Calculations on Al_Si in α-quartz SiO₂ in P3₂21, #154 (charge +1, spin 1, about C2 symmetry, nucleus: O with 1 Si at 1.60 Å and 1 Al at 1.67 Å, 2.79 Å from the atom with the most spin, mean of 2 alike) with HSE06 (remark: HSE06, which gave the structure, may spread the hole too far) yield a smallest-magnitude principal value of the ¹⁷O hyperfine tensor of -1.93 MHz, an intermediate-magnitude principal value of the ¹⁷O hyperfine tensor of 5.46 MHz, an oxygen-17 hyperfine interaction tensor eigenvalue farthest from zero of -16.0 MHz and a core-polarisation term of the isotropic ¹⁷O HFCC of 8.04 MHz.